Calculated properties

Calculations on the reaction C4H9S* + H* → BuSH at a full inhibitor layer of butanethiol (bound by BuSH + OH* → C4H9S* + H2O; 3.8 per nm²) on (-111) facet of monoclinic HfO2 bearing 2.3 terminal and 2.3 bridging hydroxyl (OH) groups per square nanometer (1.31 nm² cell) with r²SCAN+rVV10 (remark: this method missed its lab check on layers' densities and losses) yield a reaction energy before product desorption of 0.66 eV, an energy of reaction to the separated products of 1.94 eV and a desorption energy of the gaseous by-product of 1.29 eV.